Computed values

CCCC* → CCC* + C* on Si-terminated NiSi₂(111); harmonic transition-state theory on RPBE//rev-vdW-DF2 (remark: a much lower path may exist); log10 of the reverse rate constant in s⁻¹ at 300 °C, per site at unit coverages 3.0
SiI* + H* → HI* + Si* on an Si-terminated NbSi₂(10-12) slab; harmonic transition-state theory on optB88-vdW//rev-vdW-DF2 (remark: the same calculation in rev-vdW-DF2 missed its lab check on barriers; the saddle is mainly another motion than the bond's breaking); log10 of the reverse rate constant in s⁻¹ at 300 °C, per site at unit coverages 8.9
AlH(CH₃)Cl* → AlH(CH₃)* + Cl* on Al/Rh-terminated RhAl(110); harmonic transition-state theory on RPBE//rev-vdW-DF2 (remark: a bond is so stretched that an adsorbate may be little more than its pieces); log10 of the reverse rate constant in s⁻¹ at 300 °C, per site at unit coverages 12.0
reaction Ru(Me-amd)2(CO)* → Ru(Me-amd)(CO)* + Me-amd* on Ru(10-11), Me-amd: N,N'-dimethylacetamidinate; harmonic transition-state theory on RPBE//rev-vdW-DF2 (remark: close to its periodic image, so may depend on the cell's size); log10 of the reverse rate constant in s⁻¹ at 300 °C, per site at unit coverages 7.3
reaction cyclo[CH(Si)CHCHCHCH]* → (Cp)* + Si* on Ni-terminated δ-Ni2Si(100) (axes b < a < c); harmonic transition-state theory on RPBE//rev-vdW-DF2 (remark: the surface itself rearranges); log10 of the reverse rate constant in s⁻¹ at 300 °C, per site at unit coverages 8.7
the reaction CCCHCC* → CHCC* + C2* on Sc/Si-terminated ScSi(010) (axes c < a < b); harmonic transition-state theory on r2SCAN+rVV10//rev-vdW-DF2 (remark: the same calculation in rev-vdW-DF2 missed its lab check on barriers; the program warned about an electronic state); log10 of the reverse rate constant in s⁻¹ at 300 °C, per site at unit coverages -0.2
breakdown of CH₃C already adsorbed on Ni/Si-terminated NiSi(111) into CH₃* and adsorbed C; harmonic transition-state theory on RPBE//rev-vdW-DF2 (remark: the surface itself rearranges); log10 of the reverse rate constant in s⁻¹ at 300 °C, per site at unit coverages -7.1
reaction ScCl* → Sc* + Cl* on Al/Sc-terminated Al3Sc(111) precovered with 12.1 N per nm², 1.16 nm² of surface per periodic cell; harmonic transition-state theory on optB88-vdW//rev-vdW-DF2 (remark: the same calculation in rev-vdW-DF2 missed its lab check on clean surfaces' barriers; the surface itself rearranges; the layer rearranges into a higher form than its reference, and a lower one may exist; the layer rearranges into a lower form than its reference; the layer has a lower arrangement that the search missed; the barrier may be too high, as the path starts above the reactants' lowest state; may include a further rebuilding of the surface); log10 of the reverse rate constant in s⁻¹ at 300 °C, per site at unit coverages 5.1
Pt(CH₃)₂* → Pt(CH₃)* + CH₃* on Si-terminated PtSi(011) (lattice parameters b < a < c); harmonic transition-state theory on r2SCAN+rVV10//rev-vdW-DF2 (remark: the same calculation in rev-vdW-DF2 missed its lab check on barriers; the barrier may be too low, as DFT didn't follow the whole path; an earlier saddle may be higher); log10 of the reverse rate constant in s⁻¹ at 300 °C, per site at unit coverages 4.3
dissociation of adsorbed OOH into adsorbed O₂ and H on Rh(111); harmonic transition-state theory on rev-vdW-DF2 (remark: this method missed its lab check on barriers; the barrier may be far too high, as the path may not begin at the reactant's lowest pose; only an estimate, as no saddle converged); log10 of the reverse rate constant in s⁻¹ at 300 °C, per site at unit coverages 6.5
Mo(NH₂)(CO)₂* decomposition to Mo(NH)(CO)₂* + H* over Mo/N-terminated β-Mo₂N(001); harmonic transition-state theory on optB88-vdW//rev-vdW-DF2 (remark: the same calculation in rev-vdW-DF2 missed its lab check on barriers); log10 of the reverse rate constant in s⁻¹ at 300 °C, per site at unit coverages 0.2
reaction Co(iPr-amd)2* → Co(CH3CH(CH3)NC(CH3)NC(CH3)CH3)(iPr-amd)* + H* on Co/Si-terminated CoSi(100), iPr-amd: N,N'-diisopropylacetamidinate; harmonic transition-state theory on rev-vdW-DF2 (remark: this method missed its lab check on barriers); log10 of the reverse rate constant in s⁻¹ at 300 °C, per site at unit coverages 10.1; log10 of the reactive sticking probability at 300 °C 0.0